Simulation summary

anatase-type TiO<sub>2</sub> with Sn occupying 5 of the Ti sites in 8 formula units, one SQS supercell relaxed to zero stress, P2 symmetry, parent anatase axes, a ≤ b, clamped single-domain response at 0 K / r2SCAN+rVV10 with PBEsol's Born charges and ε∞ (remark: this method missed its lab check) / mean static permittivity: 14.9 / static permittivity along a: 15.9 / static permittivity along b: 15.9 / static permittivity along c: 13.0
ZrO<sub>2</sub>:Ba (6.25 cat%) in the monoclinic P21/c phase with compensating V_O on 3.12% of sites, Zr<sub>30</sub>Ba<sub>2</sub>O<sub>62</sub> SQS supercell, one configuration, matched to the polar phase's (001) plane at -2% biaxial strain, own lowest-energy orientation / r2SCAN+rVV10 (remark: not checked against measurements) / mean static permittivity (at fixed strain): 19.4 / static permittivity normal to the film (at fixed strain, with its long axis along the film's normal and its twofold axis in the film's plane): 17.4 / mean optical permittivity: 4.89 / lowest principal static permittivity (at fixed strain): 16.7 / middle principal static permittivity (at fixed strain): 20.5 / highest principal static permittivity (at fixed strain): 21.1
Y,Gd-codoped polar orthorhombic (Pca2_1) Hf<sub>0.5</sub>Zr<sub>0.5</sub>O<sub>2</sub> with Y on 3.12% and Gd on 3.12% of the cation sites and compensating vacancies on 1.56% of the O sites, 0 GPa, Hf<sub>15</sub>Zr<sub>15</sub>YGdO<sub>63</sub> quasirandom supercell, single configuration / DFT (r2SCAN) / mean static permittivity (at fixed strain): 23.7 / static permittivity along the long axis a (at fixed strain): 20.5 / static permittivity along b (at fixed strain): 25.1 / static permittivity along the polar axis c (at fixed strain): 25.5
P21/c HfO<sub>2</sub> co-doped with 12.5% Al and 6.25% Si on the cation sublattice, charge-compensated by vacancies on 3.12% of O sites, 0 GPa, Hf<sub>26</sub>Al<sub>4</sub>Si<sub>2</sub>O<sub>62</sub> quasirandom supercell, single configuration / r2SCAN+rVV10 / mean static permittivity (at fixed strain): 16.8 / lowest principal static permittivity (at fixed strain): 14.9 / middle principal static permittivity (at fixed strain): 17.2 / highest principal static permittivity (at fixed strain): 18.3